DFT results

Calculations on K2SbNbO6 (P4/mmm, No. 123) with SevenNet-0 (machine-learned potential) yield a G_VRH of 107.2 GPa, an isotropic Young's modulus in the Voigt–Reuss–Hill (VRH) scheme of 262.4 GPa, a c11 of 334.8 GPa, a c12 of 63.80 GPa, a c13 of 68.84 GPa and a c33 of 352.0 GPa.
With MACE-MPA-0 (machine-learned potential), we obtain for Ti2RuAl (P4/mmm, No. 123) a G_VRH of 53.10 GPa, an isotropic Young's modulus in the Voigt–Reuss–Hill (VRH) scheme of 144.4 GPa, a c11 of 270.2 GPa, a c12 of 107.1 GPa, a c13 of 156.4 GPa and a c33 of 180.7 GPa.
With PET-OMat-S (machine-learned potential), we obtain for NaLaW2Se8 (I-4, No. 82) a G_VRH of 8.94 GPa, an isotropic Young's modulus in the Voigt–Reuss–Hill (VRH) scheme of 24.39 GPa, a c11 of 47.24 GPa, a c12 of 23.00 GPa, a c13 of 23.23 GPa and a c33 of 38.12 GPa.
With PET-MAD-S 1.6 (machine-learned potential), we obtain for AuInSn2 (P-3m1, No. 164) a G_VRH of 14.04 GPa, an isotropic Young's modulus in the Voigt–Reuss–Hill (VRH) scheme of 38.14 GPa, a c11 of 76.62 GPa, a c12 of 45.61 GPa, a c13 of 33.32 GPa and a c33 of 46.65 GPa.